Computed values

We ran hybrid DFT (HSE06) on SrZn2WN4 [I-42m, tetragonal] and found that its electronic permittivity is 6.01, its refractive index is 2.45, its birefringence is 0.039, its reflectance below the gap is 0.177 and its electronic polarisability is 16.2 Å³ per formula unit.
When Bi3SbTe6 [P21/m, monoclinic] is calculated with r2SCAN and r2SCAN+rVV10, the static dielectric constant is 59.1.
When WO3 [Pm-3m] is calculated with r2SCAN with spin–orbit coupling (remark: The undoped crystal's own electrons and holes change the coefficient by 10 μV/K or more up to 10¹⁸ per cm³ at 600 K and up to 10²⁰ at 900 K, and the second set's often at heavier doping and lower temperature too. Those values, of which some even have their sign reversed, hang on the gap, and on giving electrons and holes the same relaxation time. r2SCAN usually makes a gap too narrow. HSE06 gives these bands a gap of 1.51 eV), the undoped conductivity over relaxation time (600 K) is 0.018 ×10¹⁸ per Ω m s and the undoped conductivity over relaxation time (900 K) is 0.37 ×10¹⁸ per Ω m s.
We ran DFT (r2SCAN) on yttrium heptatantalate [P-6c2, hexagonal] and found that its largest shear thickness coupling k2 is 0.1 %, its largest clamped film e31f is 0.14 C/m² and its largest harvesting figure is 0.07 GPa.